{"compound": "SnGeSi₁₀", "space_group": "P3m1", "system": "Vac_Ge (q = 0) defect, 48-site supercell, all Δμ = 0 relative to the elemental phases", "method": "DFT (PBEsol)", "defect formation energy [eV]": 2.9}
{"compound": "LiRbTe", "space_group": "P4/nmm", "system": "Cs_Rb defect, on 1 of 16 sublattice sites", "method": "SevenNet-l3i5 (machine-learned potential)", "substitutional energy [eV]": 0.0}
{"compound": "Ir₂HfY", "space_group": "P4/mmm", "method": "DFT (PBEsol)", "K_0 [GPa]": 172}
{"compound": "PdBaGeSi₂", "space_group": "I4mm", "method": "HSE06 hybrid DFT", "average DOS within approximately ±0.4 eV of the Fermi level [states/eV per atom]": 0.292}
{"compound": "ZnCaAsH", "space_group": "R3̄m", "system": "(112̄0) slab, 8.2 Å thick", "method": "DFT (PBEsol)", "calculated smallest direct gap [eV]": 1.174}
{"compound": "Al₂HfSc₉", "space_group": "P4/mmm", "system": "Vac_Sc (q = 0) defect (site 1 of 4), cell size N_atoms = 24", "method": "r2SCAN meta-GGA", "average DOS within approximately ±0.4 eV of the Fermi level [states/eV per atom]": 1.255}
{"compound": "Ge₆Si₅C", "space_group": "Pmm2", "system": "In_Si defect (site 2 of 5), on 1 of 20 sublattice sites", "method": "MS-PBEl", "average DOS within approximately ±0.4 eV of the Fermi level [states/eV per atom]": 0.097}
{"compound": "Al₂Ga₆N₅P₃", "space_group": "Pm", "system": "Vac_Ga (q = 0) defect (site 6 of 6), 32-site supercell, all Δμ = 0 relative to the elemental phases", "method": "MS1", "remark": "doubtful: it includes the strain energy of another functional's geometry", "defect formation energy [eV]": 3.0}
{"compound": "Ag₃AuMg", "space_group": "Cmcm", "method": "DFT (PBEsol)", "E_form [eV per atom]": -0.2}
{"compound": "LaSe2", "space_group": "P21/c", "system": "Bi substituting for Se (next to 1 Se), 1 in 16", "method": "AM05", "remark": "doubtful", "net spin magnetisation per cell [Bohr magnetons]": 0.110, "highest spin moment of any atom [Bohr magnetons]": 0.021}
{"compound": "Cr₂ScTe₄", "space_group": "C2/m", "system": "(001) slab, 12.2 Å thick", "method": "DFT (PBEsol)", "work function φ [eV]": 5.0}
{"compound": "AuLaO₃", "space_group": "P2₁/m", "system": "(100) slab, 15.3 Å thick", "method": "HSEsol", "CBM depth below vacuum [eV]": 2.0}
{"compound": "Ir₅Cr", "space_group": "Cmmm", "method": "DFT (PBEsol)", "lowest Γ-point phonon frequency excluding acoustic modes (imaginary reported as negative) [cm-1]": 118.0}
{"compound": "β-Si3N4", "space_group": "P63/m", "system": "Au substituting for Si, 1 in 18", "method": "DFT (PBEsol)", "remark": "doubtful: the cell isn't fully relaxed", "net spin magnetisation per cell [Bohr magnetons]": 0.000, "highest spin moment of any atom [Bohr magnetons]": 0.000}
{"compound": "YTaN2O", "space_group": "Ima2", "method": "DFT (PBEsol)", "Hill shear modulus [GPa]": 107.3, "Hill-averaged Young's modulus [GPa]": 277.7, "Poisson's ratio (Hill)": 0.294, "speed of sound (longitudinal, polycrystalline) [km s⁻¹]": 6.575, "isotropic aggregate V_S [km s⁻¹]": 3.548, "θ_D from elastic constants [K]": 511.7}
{"compound": "BiIn₃Te₄", "space_group": "I4/mmm", "system": "(100) slab, 12.5 Å thick", "method": "DFT (PBEsol)", "E_surf [J m-2]": 0.3}
{"compound": "VP₄", "system": "(001)-cut slab, ~8 Å thick, outermost P replaced by As", "method": "MGGAC", "average DOS within approximately ±0.2 eV of the Fermi level [states/eV per atom]": 0.425}
{"compound": "Mg5Bi", "space_group": "P-62m", "system": "(10-10) surface, 9.6 Å film", "method": "r2SCAN meta-GGA", "work function φ [eV]": 3.5}
{"compound": "Co₃CrTa₂", "space_group": "R3̄m", "system": "Ni_Co defect, on 1 of 12 sublattice sites", "method": "r2SCAN meta-GGA", "lattice constant a [Å]": 4.804, "lattice constant c [Å]": 11.40, "mean dopant-site bond length (CN = 6) [Å]": 2.397, "per-atom volume change ΔV/V_0 [%]": 0.165}
{"compound": "EuGe2-type BaSi₂", "method": "r2SCAN meta-GGA", "average DOS within approximately ±0.4 eV of the Fermi level [states/eV per atom]": 0.282}
{"compound": "Al₂Ga₆P₃As₅", "space_group": "Pm", "system": "Vac_As (q = 0) defect (site 2 of 5), 32-site supercell, all Δμ = 0 relative to the elemental phases", "method": "HSE06 hybrid DFT", "remark": "doubtful: it includes the strain energy of another functional's geometry", "defect formation energy [eV]": 4.1}
{"compound": "Sn₆Rh₄Ba", "space_group": "I4̄2m", "method": "PET-OMAD-S (machine-learned potential)", "Hill shear modulus [GPa]": 59.33, "Hill-averaged Young's modulus [GPa]": 150.3, "elastic constant C11 [GPa]": 197.9, "elastic constant C12 [GPa]": 54.67, "elastic constant C13 [GPa]": 59.41, "elastic constant C33 [GPa]": 226.8}
{"compound": "Hf4NbMoC6", "space_group": "Amm2", "method": "DFT (PBEsol)", "calculated band-gap energy [eV]": 0.0}
{"compound": "Ga₂Ba₃", "space_group": "P4/mbm", "system": "Krᵢ (q = 0) defect, cell size N_atoms = 30", "method": "HSE06 hybrid DFT", "average DOS within approximately ±0.4 eV of the Fermi level [states/eV per atom]": 0.843}
{"compound": "stannite Cu2CdSnS4", "space_group": "I-42m", "system": "Ca substituting for Cu, 1 in 8", "method": "r2SCAN meta-GGA", "substitutional energy [eV]": -2.1}
{"compound": "Heusler GaMnCo₂", "space_group": "Fm3̄m", "system": "Pt_Co defect, on 1 of 16 sublattice sites", "method": "r2SCAN meta-GGA", "average DOS within approximately ±0.4 eV of the Fermi level [states/eV per atom]": 0.738, "spin polarization near the Fermi level [%]": 4.83, "net spin magnetisation per cell [Bohr magnetons]": 36.2, "highest spin moment of any atom [Bohr magnetons]": 3.110}
{"compound": "ZrHfCS", "space_group": "P3̄m1", "system": "Te_S defect, on 1 of 8 sublattice sites", "method": "SG4", "remark": "doubtful: it includes the strain energy of another functional's geometry", "substitutional energy [eV]": 2.7}
{"compound": "NiNaO₂", "space_group": "Pmmn", "system": "(100) slab, 5.6 Å thick", "method": "HSE06 hybrid DFT", "highest spin moment of any atom [Bohr magnetons]": 1.603}
{"compound": "Ga₂Cu₃Pd₄", "space_group": "P3̄m1", "system": "(101̄0) slab, 3.6 Å thick", "method": "HSE06 hybrid DFT", "calculated band-gap energy [eV]": 0.0}
{"compound": "IrSF", "space_group": "P3m1", "method": "rVV10", "elastic constant C13 [GPa]": 32.46, "elastic constant C33 [GPa]": 49.84, "elastic constant C44 [GPa]": 20.08, "Poisson's ratio (Hill)": 0.263}
{"compound": "WTa₇C₄", "space_group": "Pm", "system": "Mo_Ta defect (site 5 of 7), on 1 of 14 sublattice sites", "method": "r2SCAN meta-GGA", "lattice constant a [Å]": 5.368, "length of lattice vector b [Å]": 3.101, "lattice constant c [Å]": 9.758, "mean dopant-site bond length (CN = 3) [Å]": 2.163, "per-atom volume change ΔV/V_0 [%]": -0.604}
{"compound": "Ga₂In₂BAs₅", "space_group": "I4̄m2", "system": "Si_B defect, on 1 of 5 sublattice sites", "method": "HSE06 hybrid DFT", "calculated widest DOS gap near the Fermi level E_F [eV]": 0.458, "calculated energy separation between the highest filled and lowest empty states [eV]": 0.000}